Computed values

oxygen vacancy near the SiO2/Si(110) interface, d = 0.6 Å from interface 2 into a-SiO2, local coordination 2 × Si | HISS (remark: one site in one model; shallow levels aren't counted) | charge state stable for all Fermi levels in the Si band gap 0.00 e
InGaZnO4 in the amorphous state, O atom (bonded to 2 In, 1 Ga and 1 Zn; 3.80 Å from the defect) at an O vacancy holding two H (charge 0; as two H on metals; the missing O was bonded to 1 In, 1 Ga and 1 Zn; nearest metals Ga at 1.8 Å, Zn at 2.2 Å, In at 2.3 Å, Zn at 2.8 Å and Ga at 3.6 Å) | LAK on r2SCAN geometries (remark: such values missed their lab check; a learned potential made the glass; includes a lasting rearrangement of the glass) | ¹⁷O QCC (C_Q) -3.09 MHz
GaN, Au_Ga, charge state +1, 3 unpaired electrons | r2SCAN | Au–N distance to the 4 nearest N neighbors 2.13 Å | Au–N stretching force constant for the 4 nearest N neighbors 4.6 eV/Å²
the reaction CH2NH2* → CHNH2* + H* on Si-terminated ZrSi2(021) (axes c < a < b) | rev-vdW-DF2 | C-H separation at the saddle point for the dissociating bond 1.60 Å | magnitude of the TS imaginary frequency with the slab atoms held fixed 1129 cm-1 | Bader charge on the adsorbate in the transition state (net) -1.06 e | ΔZPE‡ (forward) -0.17 eV
bare TiN(111), ending in Ti, surface Ti atom (bonded to 3 N; level with the surface's top heavy atom; one of 12 alike) | r2SCAN ΔSCF on r2SCAN+rVV10 geometries (remark: its lab check passed, but had no case like this; its calibration, in a metal, may not carry over) | Ti 2p3/2 binding energy (referenced to the Fermi level, calibrated to one measured line) 453.93 eV
quartz (SiO2) in P3221, nearest-neighbor N_O–Cu_i pair, charge +1, spin 1/2, about C1 symmetry, nucleus: Si with 3 O at 1.60 to 1.64 Å and 1 N at 1.68 Å, 2.77 Å from the atom with the most spin, mean of 2 alike | HSE06 (remark: the isotropic part lacks core polarization) | ²⁹Si isotropic hyperfine coupling constant 12.3 MHz | ²⁹Si anisotropic HFCC A_aniso (A∥ = A_iso + 2A_aniso) -0.65 MHz
α-Al2O3 in R-3c, interstitial Al, charge 0, spin 1/2, about C3 symmetry, nucleus: O with 4 Al at 1.81 to 2.02 Å, 1.81 Å from the atom with the most spin, mean of 3 alike | DD-PBE0 on HSE06 geometries (remark: the state is in doubt; the sign means little, as η is near 1) | ¹⁷O quadrupolar coupling constant CQ -1.64 MHz
(0001)-oriented β-Si3N4 with surface concentrations of 6.0 × 10¹⁴ NH2/cm² and 6.0 × 10¹⁴ NH/cm², C atom (bonded to H, O and 2 C) of intact adsorbed AlMe2(OiPr), adsorbed at a surface density of 0.67 × 10¹⁴ per cm² | r2SCAN+rVV10 | r(C-H) 1.10 Å | r(C-O) 1.42 Å | internuclear distance of the carbon-carbon bond 1.52 Å | height relative to the topmost heavy atom of the surface before adsorption 2.6 Å
reaction Al(acac)* → Al* + acac* on Al/Co-terminated CoAl(110), acac: acetylacetonate | RPBE//rev-vdW-DF2 (remark: this method puts whole depositions too far uphill) | ΔrE for separately adsorbed species 2.06 eV
SiBr2 adsorbed on Si-terminated tetragonal MoSi2(112) | detailed balance with unit sticking on r2SCAN+rVV10//rev-vdW-DF2 (remark: the same calculation in rev-vdW-DF2 missed its lab check on binding energies) | log10 of the desorption rate constant in s⁻¹ at 200 °C -9.2 | log10 of the desorption rate constant in s⁻¹ at 300 °C -4.7 | log10 of the desorption rate constant in s⁻¹ at 400 °C -1.5
bare Mo(110), HfCl4 adsorbed on a full inhibitor layer of trimethoxy(propyl)silane (bound by Si(nPr)(OMe)3 → SiC5H13O2* + CH2O* + ½ H2; 2.0 per nm²), less one molecule per cell,, 1.54 nm² cell | optB88-vdW//r2SCAN+rVV10 (remark: not checked against measurements; it binds more strongly between the inhibitors) | E_ads of the molecule (negative = bound) -2.43 eV
a-InGaZnO (In:Ga:Zn = 1:2:1), Ga atom (neighbours O at 1.85, 1.85 and 1.86 Å; nearest metal Zn at 3.06 Å; 1.83 Å from the defect) with the most spin in its sphere at an O vacancy (charge +1; the missing O was bonded to 1 In, 2 Ga and 1 Zn; nearest metals Ga at 1.8 Å, In at 2.4 Å, Ga at 2.4 Å, Zn at 2.4 Å and Ga at 3.5 Å) | LAK on r2SCAN geometries (remark: a learned potential made the glass; this form is never the stable one in HSE06) | Ns↑ − Ns↓ in the atom's PAW sphere 0.110 electrons | p-electron spin moment of the atom within its PAW sphere 0.108 electrons | d-orbital spin population in the atom's PAW sphere 0.004 electrons
gaseous MoO2(OMe)2, name: dimethoxodioxomolybdenum | CCSD(T)//ωB97X-D3(BJ) (remark: not checked against measurements) | vertical ionization energy 10.87 eV | AIE 10.30 eV | vertical EA -0.17 eV | adiabatic electron affinity 1.29 eV | vertical detachment energy of the anion 2.10 eV
gas-phase reaction Nb(NtBu)(NEt2)3 + H2 → Nb(NtBu)H(NEt2)2 + HNEt2 | ωB97M-V//PBE0-D3(BJ) (remark: not checked against measurements) | ΔH_298K for the reaction 71.8 kJ/mol | G(products) − G(reactants) at 298 K and 1 bar 51 kJ/mol | G(products) − G(reactants) at 500 K and 1 bar 35 kJ/mol | G(products) − G(reactants) at 700 K and 1 bar 20 kJ/mol
gaseous TaH2F3, name: trifluorodihydridotantalum | binary-encounter-Bethe (BEB) theory on Hartree-Fock orbitals with an ωB97M-V threshold (remark: not checked against measurements; Hartree-Fock's electronic state may differ from DFT's) | total electron impact ionisation cross-section at 15 eV 0.310 Å² | total electron impact ionisation cross-section at 20 eV 1.23 Å² | total electron impact ionisation cross-section at 30 eV 3.54 Å² | total electron impact ionisation cross-section at 50 eV 5.78 Å² | total electron impact ionisation cross-section at 70 eV 6.69 Å² | total electron impact ionisation cross-section at 100 eV 7.06 Å²
ligand exchange reaction [Ga(H2O)6]³⁺ + C6H5O⁻ → [Ga(C6H5O)(H2O)5]²⁺ + H2O in water, ligand, in any protonation state: phenolate | r2SCAN-D4/SMD//B3LYP-D4 with 12 explicit outer waters (remark: the same calculation in ωB97M-V/SMD missed its lab check; the method's mean absolute error on like measurements is 1.9 log units) | log₁₀ K_bind (25 °C) 3.6
the gas-phase dissociative electron attachment e⁻ + SnH2(OMe2) → SnH2⁻ + Me2O | B2GP-PLYP-D3(BJ)//ωB97X-D3(BJ) (remark: not checked against measurements) | thermochemical reaction threshold ΔE(0 K) -0.43 eV
P42/nmc-phase ZrO2 whose cation sites are 6.25% Ca and whose O sites are 3.12% vacant, the vacancies compensating the dopant, εxx = εyy = +2% referred to the polar phase's (111) plane, this phase's own lowest-energy orientation, one SQS realization, Zr30Ca2O62 | PBEsol (remark: the same calculation in r2SCAN+rVV10 missed its lab check; the tetragonal cell is distorted, and is tetragonal only on average) | εr^S (static, mean) 35.7 | static permittivity normal to the film at fixed strain, with its fourfold axis at about 55° to the film's normal 27.8 | smallest principal component of the clamped static dielectric tensor 25.8 | second-largest principal static permittivity at constant strain 30.2 | largest principal static relative permittivity ε^S 51.2
the gas-phase dissociative ionization e⁻ + Mo(EtCp)H2 → MoH2 + EtCp⁺ + 2 e⁻ | r2SCAN-D4//ωB97X-D3(BJ) (remark: not checked against measurements; a ground state's spin is unsure) | thermochemical reaction threshold ΔE(0 K) 10.96 eV
GB diffusion of C in bcc Nb (along the Σ5(210)[001] STGB) | RPBE (remark: the same calculation in r2SCAN missed its lab check) | relative stability of substitutional C (energy above the lowest-energy C state there) 1.17 eV | interstitial C energy relative to the most stable C site there 0.00 eV
substitutional O at one S site next to a vacant S site in the same S plane of freestanding single-layer 2H-MoS2 | r2SCAN+rVV10 (remark: not checked against measurements) | E_form (neutral) relative to the isolated O2 molecule and α-S 1.59 eV
(100)-oriented CuAl surface in C2/m, outer planes as cut: Cu/Cu/Al/Al at depths of 0.0/0.2/1.0/1.3 Å, axes: 12.1 × 4.1 × 6.9 Å | optB88-vdW//rev-vdW-DF2 (remark: not checked against measurements) | workfunction 4.42 eV
a single Mn adatom at a B step (with a triangular microfacet) of Cu(111) | RPBE (remark: the same calculation in r2SCAN+rVV10 missed its lab check on metal adatoms) | E_ads at the step foot (vs. free atom, negative = bound) -2.653 eV
a free-standing (101) film of 8 cation layers cut from polar orthorhombic (Pca21) ZrO2, polar axis c, at -1.5% biaxial strain, bare, faces named by its polarization as cut | one-shot HSE06 on r2SCAN+rVV10 orbitals and geometries (remark: not checked against measurements) | parent-crystal energy at the film's strain, referenced to the bulk monoclinic P21/c phase at zero strain 78.3 meV per cation